DFT results

potassium copper niobium selenide KCu$_2$NbSe$_4$ (Ama2) | r2SCAN+rVV10 and r2SCAN | C$_{11}$ 47.5 GPa | C$_{12}$ 14.7 GPa | C$_{13}$ 12.8 GPa | C$_{22}$ 39.7 GPa | C$_{23}$ 15.9 GPa | C$_{33}$ 79.9 GPa
bismuth tin oxide Bi$_{12}$SnO$_{20}$ (I23) | r²SCAN | C$_{11}$ 127 GPa | C$_{12}$ 27.3 GPa | C$_{44}$ 26.3 GPa
Sr$_2$MgAsP (Cmc2$_1$) | r2SCAN+rVV10 and r2SCAN | C$_{11}$ 102 GPa | C$_{12}$ 27.9 GPa | C$_{13}$ 28.9 GPa | C$_{22}$ 78.1 GPa | C$_{23}$ 30.9 GPa | C$_{33}$ 69.9 GPa
MnP$_2$S$_6$ (C2) | r2SCAN+rVV10 and HSE06 | C$_{46}$ -0.6 GPa
Ta3AsP6O24 (R3) | r²SCAN | C$_{15}$ 2.2 GPa
crawfordite (Na$_3$Sr(CO$_3$)(PO$_4$)) | r²SCAN | C$_{44}$ 21.4 GPa | C$_{55}$ 25.7 GPa | C$_{66}$ 10.9 GPa | C$_{15}$ -4.9 GPa | C$_{25}$ 3.5 GPa | C$_{35}$ -2.5 GPa
Ba2MgP2 (Cmc21) | r2SCAN+rVV10 and r2SCAN | C$_{44}$ 23.3 GPa | C$_{55}$ 33.0 GPa | C$_{66}$ 30.1 GPa
strontium gallium oxide SrGa$_2$O$_4$ (P2$_1$) | r²SCAN | C$_{11}$ 143 GPa | C$_{12}$ 69.1 GPa | C$_{13}$ 51.0 GPa | C$_{22}$ 121 GPa | C$_{23}$ 35.6 GPa | C$_{33}$ 103 GPa
ordered ZnSnAs$_{0.5}$P$_{1.5}$ (C2) | r²SCAN | C$_{46}$ 0.0 GPa
GaAl2N3 (Cm) | r²SCAN | C$_{44}$ 122 GPa | C$_{55}$ 136 GPa | C$_{66}$ 117 GPa | C$_{15}$ -19.2 GPa | C$_{25}$ 15.9 GPa | C$_{35}$ 14.6 GPa
ordered Ba$_{0.5}$Ca$_{0.5}$CO$_3$ (P321) | r²SCAN | C$_{11}$ 127 GPa | C$_{12}$ 62.2 GPa | C$_{13}$ 39.4 GPa | C$_{33}$ 82.2 GPa | C$_{44}$ 23.5 GPa | C$_{14}$ -3.4 GPa
copper zinc titanium sulfide Cu2ZnTiS4 (I-42m) | r²SCAN | C$_{11}$ 108 GPa | C$_{12}$ 78.2 GPa | C$_{13}$ 72.0 GPa | C$_{33}$ 103 GPa | C$_{44}$ 29.3 GPa | C$_{66}$ 34.9 GPa
Ca3Ti2O7 (Cmc21) | r²SCAN | C$_{44}$ 85.4 GPa | C$_{55}$ 90.9 GPa | C$_{66}$ 92.2 GPa
NbOBr2 (C2) | r2SCAN+rVV10 and r2SCAN | C$_{11}$ 28.3 GPa | C$_{12}$ 8.6 GPa | C$_{13}$ 18.0 GPa | C$_{22}$ 168 GPa | C$_{23}$ 11.6 GPa | C$_{33}$ 104 GPa
zinc beryllium sulfide ZnBeS$_2$ (Pna2$_1$) | r²SCAN | C$_{11}$ 154 GPa | C$_{12}$ 59.2 GPa | C$_{13}$ 41.5 GPa | C$_{22}$ 158 GPa | C$_{23}$ 43.8 GPa | C$_{33}$ 186 GPa
lanthanum aluminum telluride La$_3$AlTe$_6$ (Cmc2$_1$) | r2SCAN+rVV10 and r2SCAN | C$_{11}$ 75.4 GPa | C$_{12}$ 27.6 GPa | C$_{13}$ 28.8 GPa | C$_{22}$ 64.8 GPa | C$_{23}$ 22.5 GPa | C$_{33}$ 67.8 GPa